First-principles data

With RPBE, we obtain for atomic Cl adsorbed on Ru(0001), with a quarter layer of O in hcp hollows (2×2) (0.99/nm² coverage) a shortest Cl-Ru bond length between adsorbate and surface of 2.52 Å.
With RPBE, we obtain for the Al vacancy on Al/Au-terminated fluorite AuAl2(110) (ideal bulk-truncated surface) (remark: not checked against measurements; this ideal face wouldn't be stable in equilibrium) an effective formation energy E_f,eff at T = 300 °C, referenced to the stoichiometric bulk of 0.37 eV.
With RPBE on r²SCAN+rVV10 geometries, we obtain for Mo adatom on freestanding pristine 1H-WSe₂ monolayer, biaxially stretched by 2% (remark: not checked against measurements; the top is a crossing of two electronic states; a trap on the path costs more to leave; assumes that the spin changes freely) an out-of-plane migration barrier through the layer from the landing site of 0.64 eV.
Calculations on the ligand transfer F* + NbCl5 → Cl* + NbFCl4, which hands Cl to the added Al atom (originally bonded to 5 F) on α-AlF₃(011̄2) with one extra AlF₃ formula unit (surface unit cell of 1.92 nm²) with r²SCAN+rVV10 (remark: not checked against measurements) yield an E_ads of the reactant prior to reaction (more negative = stronger binding) of -1.81 eV, an overall reaction energy, separated reactants to separated products of 0.07 eV, a reaction energy with products still adsorbed, relative to the separated reactants of -1.55 eV and a desorption energy (E_des) of the gas-phase product of 1.62 eV.
Calculations on cation-codoped polar orthorhombic ZrO₂ containing La (6.25% of cation sites) and Ta (6.25% of cation sites) ((001)-oriented film at -2% biaxial strain, single Zr₂₈La₂Ta₂O₆₄ special quasirandom structure) with r²SCAN+rVV10 (remark: not checked against measurements) yield an a-axis lattice parameter of 5.185 Å, a lattice parameter b of 4.995 Å and a unit-cell parameter c of 5.189 Å.
With transition-state theory on r²SCAN+rVV10, we obtain for the reaction Si-O + H2O → Si-OH + H-O of one molecule with one Si-O bond in Al₂SiO₅ with an amorphous structure (one scissile bond (1.61 Å, chosen for a low TS), attacked Si center bound to 4 O, leaving-group O to 1 Si and 1 Al at 122° to the scissile bond) (remark: not checked against measurements; a learned potential made the glass; other bonds change too; the search is unsure in glasses with a metal; the attacked bond doesn't fully break; no tunnelling or back reaction) a log10 of the reaction rate per bond in s⁻¹ at 400 °C, in equilibrium with the gas at 1 bar of 7.8 and a log10 of the reaction rate per bond in s⁻¹ at 900 °C, in equilibrium with the gas at 1 bar of 6.6.
With RPBE//rev-vdW-DF2, we obtain for the reaction MoCl5* + Si* → MoCl4* + SiCl* on Si-terminated tetragonal MoSi2(112) (remark: this method puts whole depositions too far uphill; the surface itself rearranges) a reaction energy with each species adsorbed separately of -0.09 eV.
With harmonic transition-state theory on r²SCAN+rVV10//rev-vdW-DF2, we obtain for the reaction Mo((CH3)3CN)2(N(CH3)2)2* → Mo((CH3)3CN)2(N(CH3)2)* + N(CH3)2* on Mo(110) precovered with 24.0 B per nm² (1.75 nm² cell) (remark: the same calculation in rev-vdW-DF2 missed its lab check on clean surfaces' barriers; the search may have missed a lower arrangement of the layer; may be too fast, as any rise to the separated fragments isn't counted) a base-10 logarithm of the forward reaction rate constant in s⁻¹ at 200 °C of 7.8, a base-10 logarithm of the forward reaction rate constant in s⁻¹ at 300 °C of 8.7, a base-10 logarithm of the forward reaction rate constant in s⁻¹ at 400 °C of 9.4 and a log10 of the reactive uptake coefficient per gas-surface collision at T = 300 °C of 0.0.
Calculations on the reaction MoF6 → MoF5* + F* on F-terminated amorphous Al₂O₃ (7.2 F nm⁻²) (1.11 nm² surface unit cell) with HSE06-D3(BJ)//r²SCAN+rVV10 (remark: r2SCAN+rVV10 missed its lab check on barriers; a lower, reacted state exists; includes a rearrangement of the surface; one patch of a glass that a learned potential made; the slab has a lower form) yield an energy barrier with respect to the adsorbed state of 0.11 eV.
With HSE06 on r²SCAN geometries, we obtain for an O atom (neighbours Ga at 1.93 Å (which has 5 O), Zn at 2.01 Å (4 O), In at 2.17 Å (6 O), In at 2.28 Å (5 O); 2.52 Å from the defect) at an O vacancy holding two H (charge 0; as two H on metals; the missing O was bonded to 3 In and 1 Zn; nearest metals Zn at 2.1 Å, In at 2.2 Å, In at 2.3 Å, In at 2.5 Å and Zn at 3.1 Å) in amorphous In-Ga-Zn oxide (In:Ga:Zn = 4:2:3) (remark: such values missed their lab check; a learned potential made the glass; the sign means little, as η is near 1) a ¹⁷O NMR quadrupolar coupling parameter C_Q of 2.24 MHz and an asymmetry parameter of the nuclear quadrupole interaction of 0.79.
With HSE06-D3(BJ) on r²SCAN+rVV10 geometries, we obtain for a parallel bilayer of MoSi2N4 midway between AbBcBbA BcCaCcB and AbBcBbA CaAbAaC stacking (stacking sequence read from the bottom up, capital letters denote anions) (remark: not checked against measurements; sensitive to the layer spacing, which this method didn't relax) an energy relative to AbBcBbA BcCaCcB stacking of 17.11 meV per unit cell.
With r²SCAN+rVV10, we obtain for an MFM capacitor at V = 0 (film: Pca21 HfO₂ (001), both electrodes: NbN (111) with Nb termination) (t = 8 cation layers, B1 NbN strain-matched to the film, abrupt monodomain model, P = 0 for cubic fluorite, P pointing from the first layer to the last) (remark: not checked against measurements) a N(EF) in cation plane 1 of 0.16 per eV per cation, a N(EF) in cation plane 2 of 0.010 per eV per cation, a N(EF) in cation plane 3 of 0.00043 per eV per cation, a N(EF) in cation plane 4 of 4.8e-05 per eV per cation, a N(EF) in cation plane 5 of 5.5e-05 per eV per cation and a N(EF) in cation plane 6 of 0.00074 per eV per cation.
Calculations on the gas-phase dissociation GeF4(PH3)⁻ (in loosely held pieces) → GeF4⁻ + PH3 with ωB97M-V//ωB97X-D3(BJ) (remark: not checked against measurements) yield an energy change on dissociation at 0 K of 0.17 eV.
Calculations on an O atom (neighbours Ga at 1.87 Å (which has 4 O), Zn at 1.97 Å (4 O), In at 2.07 Å (4 O); 3.95 Å from the defect) at an O vacancy holding two H (charge +1; as H2; the missing O was bonded to 1 In, 1 Ga and 1 Zn; nearest metals In at 2.1 Å, Zn at 2.4 Å, Zn at 2.9 Å, Ga at 3.0 Å and Ga at 3.2 Å) in amorphous InGaZnO4 (cooled at 3 K/ps) with r2SCAN (remark: not checked against measurements; a learned potential made the glass; it may ionize in a larger cell; this form is never the stable one in HSE06) yield a ¹⁷O isotropic hyperfine coupling constant of -58.4 MHz, a principal ¹⁷O HFCC (smallest in magnitude) of -46.9 MHz, a ¹⁷O hyperfine tensor eigenvalue of second-largest magnitude of -47.1 MHz and a largest-magnitude principal value of the ¹⁷O hyperfine tensor of -81.3 MHz.
With PBEsol (partly with r²SCAN force constants) + T-matrix and Boltzmann transport, we obtain for Sn_{P} in zincblende boron phosphide (1×10²⁰ cm⁻³ of defects in the -1 charge state, neglecting phonon-carrier scattering) (remark: the same calculation in r2SCAN missed its lab check on dopants that give free carriers) a phonon thermal conductivity at 300 K with the defect's mass mismatch but unchanged force constants of 152 W/(m K) and a κL (300 K, defect IFC perturbation only) of 366 W/(m K).
Calculations on Auᵢ in GaN (gallium(III) nitride) (most stable geometry for each charge state) with r2SCAN (remark: one charge would lose its carrier to a band; not checked against measurements) yield a (1+/0) level relative to the valence band maximum of 2.50 eV, a d(ET − EV)/dp, +1/0 level of 9 meV/GPa and a pressure coefficient of the energy separation from the (+1/0) level up to the CBM of 26 meV/GPa.